Simulation summary

- monoclinic HfO2 (space group P21/c), Nb on Hf's site next to Y on Hf's site, charge +1, spin 1/2, about C1 symmetry, nucleus: O with 3 Hf at 2.06 to 2.17 Å, 2.62 Å from the atom with the most spin: DFT-HSE06 a_iso(¹⁷O) -15.4 MHz, ¹⁷O anisotropic HFCC A_aniso (A∥ = A_iso + 2A_aniso) -15.2 MHz, ¹⁷O nuclear quadrupole coupling e²Qq/h -1.33 MHz, EFG asymmetry parameter η 0.81, spin density integrated over the atom's Voronoi cell 0.089 electrons, s-projected spin magnetization within the atom's PAW sphere 0.003 electrons
- monoclinic zirconia (space group P2_1/c, #14), Ge-C pair (Ge_Zr–C_O), charge -1, spin 1/2, on the O site with 4 Zr at a mean 2.21 Å, about C1 symmetry, nucleus: O with 3 Zr at 2.04 to 2.15 Å, 2.71 Å from the atom with the most spin: DFT-HSE06 (remark: this charge is never the stable one) a_iso(¹⁷O) -7.70 MHz, ¹⁷O anisotropic HFCC A_aniso (A∥ = A_iso + 2A_aniso) -2.61 MHz, ¹⁷O nuclear quadrupole coupling e²Qq/h -1.08 MHz, EFG asymmetry parameter η 0.51, spin density integrated over the atom's Voronoi cell 0.017 electrons, s-projected spin magnetization within the atom's PAW sphere 0.001 electrons
- α-alumina, Y-La pair (Y_Al–La_Al), charge +2, spin 1, about C1 symmetry, nucleus: O with 3 Al at 1.86 to 1.92 Å, 1 O at 2.11 Å and 1 La at 2.24 Å, 2.11 Å from the atom with the most spin: PBEsol on HSE06 geometries a_iso(¹⁷O) -22.5 MHz, ¹⁷O anisotropic HFCC A_aniso (A∥ = A_iso + 2A_aniso) -23.8 MHz, ¹⁷O nuclear quadrupole coupling e²Qq/h -3.52 MHz, spin density integrated over the atom's Voronoi cell 0.289 electrons